Within DFT-HSE06, Ga migration by the vacancy mechanism in SiC in F-43m (3C, on Si's site, paired with a vacancy of Si, charge -2, unpaired electrons: 3) (remark: The lowest form has the vacancy as far from the guest as the definition allows, so they may repel, and be kept together only by the definition; If the spin changes on the way, to 1 unpaired electrons, the barrier in r2SCAN could be as low as 3.69 eV; If the spin changes on the way, to 1 unpaired electrons, the barrier in HSE06 could be as low as 3.60 eV) is found to have a 3D migration energy barrier Em of 3.88 eV and a peak energy of the highest guest-atom jump of 3.07 eV. A (110)-oriented surface of trirutile CrTa₂O₆ in No. 136 (outermost layer 3 O, subsurface Cr₂Ta₄O₆) was studied in DFT-r2SCAN, where its surface energy σ equals 0.94 J m-2. An O interstitial (Oᵢ) in alpha-MgSO₄ was studied in DD-RSH-CAM, where its donor level (+/0) above Ev equals 2.98 eV, its donor level (+/0) below Ec equals 7.73 eV, its transition level (0/2-) above Ev equals 6.22 eV and its transition level (0/2-) below Ec equals 4.48 eV. Within DFT-HSE06, H at an interstitial site (Hᵢ) in ordered BeTe₀.₅Se₀.₅ in No. 122 is found to have a transition level (+/-) above Ev of 1.12 eV and a transition level (+/-) below Ec of 1.84 eV.